crystal  symmetry  case  theory  remark  work function [eV]  experimental value
tetragonal NiCu2Al intermetallic  No. 119  (1 0 0) facet, film 7.2 angstroms in thickness  HSE06  -  4.43  -
trigonal Co2PtTe6 (cobalt platinum telluride)  No. 162  (11-20) facet, film 10.0 angstroms in thickness  PBEsol  -  4.76  -
WMo2O8 (tungsten molybdenum oxide)  -  neutral W-on-Mo antisite in a sheet, supercell of 33 atoms  r²SCAN  doubtful  5.76  -
cubic ScHfZn2 intermetallic  No. 225  (1 1 0) facet, film 9.3 angstroms in thickness  r2SCAN+SOC  -  4.06  -
(11-20)-oriented hexagonal Ti4C2AsP surface  No. 187  film 7.8 angstroms in thickness  HSE06  -  4.26  -
V7Cr  I4/mmm  (100) surface, 10.4 Å film  HSE06  -  4.97  -
Au4Ag5In  C2/m  (100) surface, 14.5 Å film  WC  doubtful: the k-mesh, or the interpolation on it, may be too coarse  4.47  -
tetragonal Rh8Co intermetallic  No. 139  (0 0 1) facet, film 7.5 angstroms in thickness  HISS  not the ground state; doubtful  4.28  -
tetragonal HfAg3 intermetallic  No. 129  (1 0 0) facet, film 9.6 angstroms in thickness  SG4  -  3.68  -
Hf6ZnSn2 intermetallic  -  thin (10-10)-oriented layer, approximately 13 Å thick, indexed in the ordered unit cell, with In on the outermost Sn sites  r²SCAN  -  4.05  -
NiAu2 intermetallic  -  thin (001)-oriented layer, ≈13 Å thick, Au → Cu substitution at the outermost Au sites  LDA  -  4.86  -
(0 0 1)-oriented α-tantalum surface  -  film 14.8 angstroms in thickness  HSEsol  -  3.80  work function 4.15 eV (single crystal, (001) face)
triclinic AgCu3In intermetallic  No. 2  (0 0 1) facet, film 6.1 angstroms in thickness  HSEsol  -  4.09  -
orthorhombic NbNiTe5 (niobium nickel telluride)  No. 63  ultrathin sheet, 1L nanosheet  r²SCAN  -  4.90  -
rhombohedral YAgAl4Ge2 (yttrium silver aluminum germanide)  No. 166  (11-20) facet, film 8.4 angstroms in thickness  r²SCAN  -  4.23  -
MgIr2Sn2  -  (10-10) film, about 12 Å thick (on the ordered crystal's own axes), with Ru for the outermost Ir  r²SCAN  -  4.39  -
ordered SnS0.25Se1.75  -  Sb on the Se site (site 7 of 7) in a sheet, substituted fraction x = 1/21  SCAN+rVV10  doubtful  5.92  -
ScTa2Ga4 intermetallic  -  thin (101)-oriented layer, approximately 13 Å thick, indexed in the ordered unit cell, with In on the outermost Ga sites  PBEsol  -  4.56  -
rhombohedral V3Ru2Ga2 intermetallic  No. 166  (10-11) facet, film 3.6 angstroms in thickness  r²SCAN  -  4.78  -
monoclinic AgInSn3 intermetallic  No. 12  (0 0 1) facet, film 5.8 angstroms in thickness  LDA  -  4.47  -
hexagonal NiWP2 (nickel tungsten phosphide)  No. 194  (10-10) facet, film 11.5 angstroms in thickness  r²SCAN  -  5.07  -
cubic Rh2ZnGe (rhodium zinc germanide)  No. 225  (1 1 0) facet, film 4.2 angstroms in thickness  HSE12s  -  4.69  -
tetragonal Hf5NbFe4 intermetallic  No. 123  (1 0 1) facet, film 12.2 angstroms in thickness  PBEsol  -  3.99  -
(10-10)-oriented α-silver aluminate surface  -  film 5.8 angstroms in thickness  AM05  -  5.56  -
tetragonal Hf2Sb (hafnium antimonide)  No. 139  (0 0 1) facet, film 4.7 angstroms in thickness  HSEsol  -  3.62  -
tetragonal Ca4In2O (calcium indium oxide)  No. 141  (0 0 1) facet, film 13.7 angstroms in thickness  HSE06  -  3.16  -
Ba2SrAu6  P6/mmm  (10-10) surface, 14.3 Å film  WC  -  2.95  -
rhombohedral AgInSe2 (silver indium selenide)  No. 166  (11-20) facet, film 5.9 angstroms in thickness  r²SCAN  -  4.68  -
cubic BaNiSn intermetallic  No. 198  (0 0 1) facet, film 10.3 angstroms in thickness  r²SCAN  -  3.01  -
tetragonal Sc2ZnAl2 intermetallic  No. 127  (1 0 0) facet, film 13.1 angstroms in thickness  r²SCAN  -  3.54  -
orthorhombic CaSn2Bi2 intermetallic  No. 63  (0 0 1) facet, film 4.6 angstroms in thickness  SG4  -  3.96  -
trigonal SrLa2 intermetallic  No. 164  (10-11) facet, film 15.5 angstroms in thickness  r2SCAN+D4  -  2.64  -